DFT results

[optB86b-vdW] HfTiNiSi2 in I-4m2, no. 119 (remark: doubtful: it includes the strain energy of another functional's geometry): enthalpy of formation = -0.5 eV atom⁻¹
[DFT-PBEsol] Cd2SnSe2S2 in P1, no. 1: enthalpy of formation = -0.5 eV atom⁻¹
[PET-OMat-S (machine-learned potential)] La3Al4Ge2 in C2/m, no. 12: enthalpy of formation = -0.6 eV atom⁻¹
[DFT-r2SCAN] Mn3Sn in P6_3/mmc, no. 194 (remark: doubtful: it includes the strain energy of another functional's geometry): enthalpy of formation = 0.2 eV atom⁻¹
[PET-OMat-S (machine-learned potential)] MoAs2 in Cmc2_1, no. 36: enthalpy of formation = -0.2 eV atom⁻¹
[BEEF-vdW] LiAgScAlSe4 in I-4, no. 82: enthalpy of formation = -1.1 eV atom⁻¹
[PET-MAD-S 1.6 (machine-learned potential)] KLi2F3 in I4/mmm: enthalpy of formation = -3.1 eV atom⁻¹
[PET-MAD-S 1.6 (machine-learned potential)] Pd2AuCuSn4 in P-3m1, no. 164: enthalpy of formation = -0.3 eV atom⁻¹
[BEEF-vdW] Pd2P in Cmc2_1, no. 36 (remark: doubtful: it includes the strain energy of another functional's geometry): enthalpy of formation = -0.3 eV atom⁻¹
[DFT (LDA)] BaZn2AlGe in I4mm, no. 107 (remark: doubtful: it includes the strain energy of another functional's geometry): enthalpy of formation = -0.3 eV atom⁻¹
[PET-OMAD-S (machine-learned potential)] Ag5In2Sn2 in P-1, no. 2: enthalpy of formation = 0.0 eV atom⁻¹
[DFT-HSE06] CaHfSiO5 in C2/c, no. 15: enthalpy of formation = -3.3 eV atom⁻¹
[DFT-r2SCAN] ZrNbN2 in P63mc: enthalpy of formation = -1.5 eV atom⁻¹
[OFR2] HfTi2Co2Li3 in Ama2, no. 40 (remark: doubtful: it includes the strain energy of another functional's geometry): enthalpy of formation = 0.0 eV atom⁻¹
[OFR2] Ti2TaZn in P4/mmm, no. 123 (remark: doubtful: it includes the strain energy of another functional's geometry): enthalpy of formation = -0.1 eV atom⁻¹
[DFT-HSE06] NaPoSe2 in I4_1/amd, no. 141 (remark: doubtful: it includes the strain energy of another functional's geometry): enthalpy of formation = -0.5 eV atom⁻¹